{"compound": "VCoNi3", "space_group": "Cm", "method": "PBE", "magnetic moment [μ_B/atom]": 0.40}
{"compound": "Bi4SnTe7", "space_group": "P-3m1", "method": "rev-vdW-DF2", "volume [Å³ per atom]": 34.4}
{"compound": "lithium manganese silicate", "space_group": "Pmn21", "method": "r²SCAN+U", "computed energy band gap [eV]": 3.94}
{"compound": "LaCuOTe", "space_group": "P4/nmm", "method": "r²SCAN+rVV10", "calculated density [g/cm3]": 7.15, "E_compound − E_competing phases [meV per atom]": 0, "E_coh per atom [eV per atom]": 5.53}